Computed values

With PET-OMat-S (machine-learned potential), we obtain for the (010) surface of RuNi5 (Pmmn) (7.5 Å film) a surface energy of 2.24 J/m².

Calculations on Ta substituting for Hf (site 2 of 2) in Hf2ZrVN4 (R3m) (1 in 8) with PBEsol (remark: doubtful: the cells may differ in a second way, such as a distortion that only some of them made, so their differences needn't come from the stated change) yield a substitutional energy of 1.20 eV.

Calculations on a (100)-oriented MoV surface (P4/nmm) (film thickness 12.2 Å) with r²SCAN+D3(BJ)+SOC (remark: doubtful: the cells may differ in a second way, such as a distortion that only some of them made, so their differences needn't come from the stated change) yield a density of states within about 0.2 eV of the Fermi energy of 0.894 states/eV per atom.

With optPBE-vdW, we obtain for a neutral Sc antisite on the Ru site in CoRu$_{3}$Sc$_{2}$ (R$\bar{3}$m) (24 atoms/cell) a density of states within about 0.4 eV of the Fermi energy of 1.018 states/eV per atom, a degree of spin polarisation around E$_{F}$ of -12.58 %, a total spin moment per cell of 2.118 μB and a maximum atom-resolved spin moment of 0.669 μB.